Simulation summary

formula; method; remark; n-type Schottky barrier [eV]; p-type Schottky barrier [eV]
film of Mo2N(101) [I4_1/amd] on ScAl3N4(010) [Cm] [wurtzite (11-20)]; r²SCAN+rVV10 with HSE06 band edges; this method failed a lab check: a barrier's change between two metals on one substrate; 2.14; 2.90